First-principles data

molybdenum (Mo) (space group No. 229), vacancy-mediated migration of Cd, Mo-site substitutional–vacancy pair, vacancy also on the Mo site
functional: r2SCAN meta-GGA
remark: this method missed its lab check on differences between solutes
activation energy of diffusion with equilibrium vacancies: 4.04 eV
diffusion activation energy at constant vacancy concentration: 0.93 eV

hafnium diboride (HfB2) (space group No. 191), vacancy-mediated migration of Zn, Hf-substitutional, in a pair with V_Hf, rich limits at Δμi = 0 or zero vacancy formation energy, whichever is reached first, without other compounds
functional: optB86b-vdW on r²SCAN geometries
remark: the same calculation in r2SCAN missed its lab check; may not be converged with the cell's size; an upper bound; diffusion in real samples may be far faster
activation energy for diffusion including vacancy formation in the hafnium-rich limit: 9.78 eV
activation energy for diffusion including vacancy formation in the boron-rich limit: 6.65 eV

niobium trialuminide (NbAl3) (space group No. 139), vacancy-mediated migration of Si, Al-substitutional, in a pair with V_Al, rich limits at Δμi = 0 or zero vacancy formation energy, whichever is reached first, without other compounds
functional: PBEsol on r²SCAN geometries
remark: the same calculation in r2SCAN missed its lab check; diffusion in real samples may be far faster
activation energy for diffusion including vacancy formation in the niobium-rich limit: 2.49 eV
activation energy for diffusion including vacancy formation in the aluminum-rich limit: 3.06 eV

nickel disilicide (NiSi2) (space group No. 225), vacancy-mediated migration of Rh, Ni-substitutional, in a pair with V_Ni, rich limits at Δμi = 0 or zero vacancy formation energy, whichever is reached first, without other compounds
functional: optB86b-vdW on r²SCAN geometries
remark: the same calculation in r2SCAN missed its lab check; an upper bound; diffusion in real samples may be far faster
activation energy for diffusion including vacancy formation in the nickel-rich limit: 5.86 eV
activation energy for diffusion including vacancy formation in the silicon-rich limit: 4.88 eV

intermetallic OsAl (space group No. 221), vacancy-mediated migration of Mn, Os-substitutional, in a pair with V_Os, rich limits at Δμi = 0 or zero vacancy formation energy, whichever is reached first, without other compounds
functional: RPBE on r²SCAN geometries
remark: the same calculation in r2SCAN missed its lab check; an upper bound; diffusion in real samples may be far faster
activation energy for diffusion including vacancy formation in the osmium-rich limit: 3.97 eV
activation energy for diffusion including vacancy formation in the aluminum-rich limit: 3.24 eV

NbSi2 (space group P6222), Cu migration by the vacancy mechanism, on Si's site, paired with a vacancy of Si, rich limits set by the pure elements or spontaneous vacancies, ignoring other compounds
functional: RPBE on r²SCAN geometries
remark: the same calculation in r2SCAN missed its lab check; diffusion in real samples may be far faster
activation energy for diffusion including vacancy formation in the niobium-rich limit: 2.30 eV
activation energy for diffusion including vacancy formation in the silicon-rich limit: 3.09 eV

titanium aluminum nitride (Ti2AlN) (space group No. 194), vacancy-mediated migration of Sn, Al-site substitutional–vacancy pair, vacancy also on the Al site
functional: optB86b-vdW on r²SCAN geometries
remark: the same calculation in r2SCAN missed its lab check; diffusion in real samples may be far faster
Q with thermal equilibrium vacancies (relative to bulk Al): 3.59 eV

intermetallic ScAl (space group No. 221), vacancy-mediated migration of Ti, Al-substitutional, in a pair with V_Al, rich limits at Δμi = 0 or zero vacancy formation energy, whichever is reached first, without other compounds
functional: optB86b-vdW on r²SCAN geometries
remark: the same calculation in r2SCAN missed its lab check; the whole cell distorts, so it may depend on the cell's size; an upper bound; diffusion in real samples may be far faster
activation energy for diffusion including vacancy formation in the scandium-rich limit: 3.22 eV
activation energy for diffusion including vacancy formation in the aluminum-rich limit: 4.17 eV

molybdenum disilicide (MoSi2) (space group No. 139), vacancy-mediated migration of Rh, Rh on an Si site next to an Si vacancy, the lowest-energy complex having Rh shifted to Mo's site, μ limits set by elemental references or spontaneous vacancies, other phases excluded
functional: RPBE on r²SCAN geometries
remark: the same calculation in r2SCAN missed its lab check; may not be converged with the cell's size; an upper bound; diffusion in real samples may be far faster
activation energy for diffusion including vacancy formation in the molybdenum-rich limit: 1.81 eV
activation energy for diffusion including vacancy formation in the silicon-rich limit: 2.50 eV

ruthenium monosilicide (RuSi) (space group No. 221), vacancy-mediated migration of Be, Ru-substitutional, in a pair with V_Ru, rich limits at Δμi = 0 or zero vacancy formation energy, whichever is reached first, without other compounds
functional: RPBE on r²SCAN geometries
remark: the same calculation in r2SCAN missed its lab check; an upper bound; diffusion in real samples may be far faster
activation energy for diffusion including vacancy formation in the ruthenium-rich limit: 4.00 eV
activation energy for diffusion including vacancy formation in the silicon-rich limit: 3.53 eV

hafnium (Hf) (space group No. 194), vacancy-mediated migration of Y, Hf-site substitutional–vacancy pair, vacancy also on the Hf site
functional: optB86b-vdW on r²SCAN geometries
remark: the same calculation in r2SCAN missed its lab check on differences between solutes
activation energy of diffusion with equilibrium vacancies: 3.13 eV
diffusion activation energy at constant vacancy concentration: 0.81 eV

nickel monosilicide (NiSi) (space group No. 62), vacancy-mediated migration of Os, substitutional on the Ni site, paired with a Ni vacancy, b < a < c setting, chemical potentials limited by the elemental phases or spontaneous vacancy formation, competing compounds neglected
functional: r2SCAN meta-GGA
remark: this method missed its lab check; diffusion in real samples may be far faster
activation energy for diffusion including vacancy formation in the nickel-rich limit: 5.09 eV
activation energy for diffusion including vacancy formation in the silicon-rich limit: 4.14 eV

gold (Au) (space group No. 225), vacancy-mediated migration of La, Au-site substitutional–vacancy pair, vacancy also on the Au site
functional: RPBE on r²SCAN geometries
remark: the same calculation in r2SCAN missed its lab check on differences between solutes
activation energy of diffusion with equilibrium vacancies: 0.30 eV
diffusion activation energy at constant vacancy concentration: 0.02 eV

tantalum nitride (TaN) (space group No. 189), vacancy-mediated migration of Mo, Ta-substitutional, in a pair with V_Ta, rich limits at Δμi = 0 or zero vacancy formation energy, whichever is reached first, without other compounds
functional: PBEsol on r²SCAN geometries
remark: the same calculation in r2SCAN missed its lab check; may not be converged with the cell's size; diffusion in real samples may be far faster
activation energy for diffusion including vacancy formation in the tantalum-rich limit: 7.00 eV
activation energy for diffusion including vacancy formation in the nitrogen-rich limit: 4.31 eV

zirconium carbide (ZrC) (space group No. 225), vacancy-mediated migration of Ge, Zr-substitutional, in a pair with V_Zr, rich limits at Δμi = 0 or zero vacancy formation energy, whichever is reached first, without other compounds
functional: optB86b-vdW on r²SCAN geometries
remark: the same calculation in r2SCAN missed its lab check; a lower path may be missing; diffusion in real samples may be far faster
activation energy for diffusion including vacancy formation in the zirconium-rich limit: 9.55 eV
activation energy for diffusion including vacancy formation in the carbon-rich limit: 8.36 eV

NiAl (space group Pm-3m), V migration by the vacancy mechanism, on Ni's site, paired with a vacancy of Ni, rich limits set by the pure elements or spontaneous vacancies, ignoring other compounds
functional: RPBE on r²SCAN geometries
remark: the same calculation in r2SCAN missed its lab check; an upper bound; diffusion in real samples may be far faster
activation energy for diffusion including vacancy formation in the nickel-rich limit: 3.42 eV
activation energy for diffusion including vacancy formation in the aluminum-rich limit: 2.38 eV

tantalum carbide (TaC) (space group No. 225), vacancy-mediated migration of Rh, Ta-substitutional, in a pair with V_Ta, rich limits at Δμi = 0 or zero vacancy formation energy, whichever is reached first, without other compounds
functional: r2SCAN meta-GGA
remark: this method missed its lab check; diffusion in real samples may be far faster
activation energy for diffusion including vacancy formation in the tantalum-rich limit: 6.92 eV
activation energy for diffusion including vacancy formation in the carbon-rich limit: 6.29 eV

intermetallic Mo3Al (space group No. 223), vacancy-mediated migration of Be, Be on an Mo site next to an Mo vacancy, the lowest-energy complex having Be shifted to Al's site, μ limits set by elemental references or spontaneous vacancies, other phases excluded
functional: r2SCAN meta-GGA
remark: this method missed its lab check; an upper bound; diffusion in real samples may be far faster
activation energy for diffusion including vacancy formation in the molybdenum-rich limit: 5.41 eV
activation energy for diffusion including vacancy formation in the aluminum-rich limit: 5.06 eV

zirconium nitride (ZrN) (space group No. 225), vacancy-mediated migration of Cd, N-substitutional, in a pair with V_N, rich limits at Δμi = 0 or zero vacancy formation energy, whichever is reached first, without other compounds
functional: RPBE on r²SCAN geometries
remark: the same calculation in r2SCAN missed its lab check; diffusion in real samples may be far faster
activation energy for diffusion including vacancy formation in the zirconium-rich limit: 2.94 eV
activation energy for diffusion including vacancy formation in the nitrogen-rich limit: 4.91 eV

Ru2Al3 (space group I4/mmm), W migration by the vacancy mechanism, on Al's site, paired with a vacancy of Al, rich limits set by the pure elements or spontaneous vacancies, ignoring other compounds
functional: RPBE on r²SCAN geometries
remark: the same calculation in r2SCAN missed its lab check; diffusion in real samples may be far faster
activation energy for diffusion including vacancy formation in the ruthenium-rich limit: 3.02 eV
activation energy for diffusion including vacancy formation in the aluminum-rich limit: 4.15 eV

titanium nitride (TiN) (space group No. 225), vacancy-mediated migration of Y, Ti-substitutional, in a pair with V_Ti, rich limits at Δμi = 0 or zero vacancy formation energy, whichever is reached first, without other compounds
functional: r2SCAN meta-GGA
remark: this method missed its lab check; diffusion in real samples may be far faster
activation energy for diffusion including vacancy formation in the titanium-rich limit: 5.76 eV
activation energy for diffusion including vacancy formation in the nitrogen-rich limit: 3.55 eV

niobium nitride (NbN) (space group No. 187), vacancy-mediated migration of Be, N-substitutional, in a pair with V_N, rich limits at Δμi = 0 or zero vacancy formation energy, whichever is reached first, without other compounds
functional: r2SCAN meta-GGA
remark: this method missed its lab check; diffusion in real samples may be far faster
activation energy for diffusion including vacancy formation in the niobium-rich limit: 4.81 eV
activation energy for diffusion including vacancy formation in the nitrogen-rich limit: 7.47 eV

rhodium silicide (RhSi) (space group No. 62), vacancy-mediated migration of Co, substitutional on the Si site, paired with a Si vacancy, b < a < c setting, chemical potentials limited by the elemental phases or spontaneous vacancy formation, competing compounds neglected
functional: RPBE on r²SCAN geometries
remark: the same calculation in r2SCAN missed its lab check; diffusion in real samples may be far faster
activation energy for diffusion including vacancy formation in the rhodium-rich limit: 1.59 eV
activation energy for diffusion including vacancy formation in the silicon-rich limit: 3.17 eV

titanium aluminum carbide (Ti2AlC) (space group No. 194), vacancy-mediated migration of Mg, Al-site substitutional–vacancy pair, vacancy also on the Al site
functional: RPBE on r²SCAN geometries
remark: the same calculation in r2SCAN missed its lab check; diffusion in real samples may be far faster
Q with thermal equilibrium vacancies (relative to bulk Al): 3.55 eV